Formula	Case	Method	Remark	Bader charge of the Zn atom [e]	Total Bader charge of the ligands [e]	Outward displacement of the Zn atom [Å]	Length of the Zn atom's shortest bond to the surface [Å]	Number of the Zn atom's remaining bonds to the surface
surface-fluorinated wurtzite ZnO(10-10), θ(F) = 11.9 nm⁻²	top Zn atom (originally bonded to 4 F and 1 O) carrying 2 NMe2 (the surface has 2 F fewer), surface unit cell of 1.34 nm²	r2SCAN+rVV10	the surface is metastable, as it has a lower form	1.24	-0.92	0.35	2.07	2